DFT results

Cs2Ga2Br3Cl3 (space group Fmm2), (110) surface, 15.0 Å film; DFT (r2SCAN) (remark: doubtful: it includes the strain energy of another functional's geometry); surface energy σ: 0.15 J/m2
β-WP₂, (010) face, d_slab = 22.3 Å; DFT-PBEsol; surface energy σ: 1.72 J/m2
ThCr2Si2-type BaRh2As2 (space group I4/mmm), (101) surface, 3.8 Å film; DFT (r2SCAN); surface energy σ: 1.00 J/m2
monoclinic Na₅Cl₃Br₂ (space group C2/m, #12), (100) face, d_slab = 9.1 Å; PBE+D3 (remark: doubtful: it includes the strain energy of another functional's geometry); surface energy σ: 0.36 J/m2
InAlTe3 (space group R-3), (0001) surface, 13.0 Å film; PBE+D3(BJ) (remark: doubtful: it includes the strain energy of another functional's geometry); surface energy σ: 0.20 J/m2
trigonal InAlPSb (space group P3m1, #156), (11-20) face, d_slab = 6.4 Å; PBE+D3 (remark: doubtful: it includes the strain energy of another functional's geometry); surface energy σ: 0.51 J/m2
galena (PbS), (001) face, d_slab = 9.0 Å; DFT-PBE (remark: doubtful: it includes the strain energy of another functional's geometry); surface energy σ: 0.24 J/m2
Ba2AgAuBi2 (space group P-6m2), (11-20) surface, 10.0 Å film; DFT-PBEsol (remark: doubtful: it includes the strain energy of another functional's geometry); surface energy σ: 0.74 J/m2
rhombohedral Cs₂BrCl (space group R-3m, #166), (11-20) face, d_slab = 10.0 Å; MACE-MPA-0 (machine-learned potential); surface energy σ: 0.24 J/m2
HfSiO4 (space group Cmmm), (010) surface, 6.6 Å film; DFT-PBEsol (remark: doubtful: it includes the strain energy of another functional's geometry); surface energy σ: 1.21 J/m2
orthorhombic CoAuSi₂ (space group Pmn2₁, #31), (010) face, d_slab = 5.5 Å; PW91; surface energy σ: 1.34 J/m2
tetragonal SiS₂, (110) face, d_slab = 11.4 Å; PBE+D3 (remark: doubtful: it includes the strain energy of another functional's geometry); surface energy σ: 0.71 J/m2
orthorhombic CaBi₂ (space group Cmcm, #63), (001) face, d_slab = 6.8 Å; DFT-PBEsol; surface energy σ: 0.71 J/m2
monoclinic AuCu₅ (space group P2/m, #10), (001) face, d_slab = 19.3 Å; PET-MAD-S 1.6 (machine-learned potential); surface energy σ: 1.68 J/m2
hexagonal ZrNiAl (space group P-62m, #189), (10-10) face, d_slab = 17.9 Å; DFT (r2SCAN) (remark: doubtful: it includes the strain energy of another functional's geometry); surface energy σ: 2.28 J/m2
hexagonal MoRu (space group P-6m2, #187), (11-20) face, d_slab = 8.2 Å; DFT (r2SCAN); surface energy σ: 2.73 J/m2
trigonal Te (space group P3₁21, #152), (10-11) face, d_slab = 19.2 Å; PET-OMat-S (machine-learned potential); surface energy σ: 0.15 J/m2
orthorhombic Ag₂Ti₂SiGe (space group Pmn2₁, #31), (100) face, d_slab = 5.7 Å; DFT (LDA) (remark: doubtful: it includes the strain energy of another functional's geometry); surface energy σ: 1.91 J/m2
beta-Ag2Te (space group P21/c), (010) surface, 6.8 Å film; SevenNet-l3i5 (machine-learned potential); surface energy σ: 0.12 J/m2
monoclinic Co₂GeSi (space group P2₁, #4), (001) face, d_slab = 4.5 Å; DFT-PBEsol (remark: doubtful: it includes the strain energy of another functional's geometry); surface energy σ: 2.15 J/m2
C1b NiMnSb, (110) face, d_slab = 4.1 Å; DFT (LDA) (remark: doubtful: it includes the strain energy of another functional's geometry); surface energy σ: 1.72 J/m2
Sc2GaN3 (space group P-3m1), (10-10) surface, 8.2 Å film; DFT-PBE; surface energy σ: 2.55 J/m2
Ta2O5 (space group Cmmm), (010) surface, 19.7 Å film; MACE-MPA-0 (machine-learned potential); surface energy σ: 0.69 J/m2
monoclinic AlTaO₄ (space group C2/m, #12), (001) face, d_slab = 18.6 Å; DFT-PBE; surface energy σ: 0.73 J/m2